Simulation summary

Sr2HfTiO6 (space group Pc) by the study of doping limits (r2SCAN, against HSE06's band edges) → VBM-referenced Fermi energy at the hole-doping limit 1.30 eV, n-type doping limit below the conduction band minimum -0.77 eV
BaSr3Ti4O12 (space group Im-3m) by the study of doping limits (r2SCAN, against HSE06's band edges) → VBM-referenced Fermi energy at the hole-doping limit 1.06 eV, n-type doping limit below the conduction band minimum -1.20 eV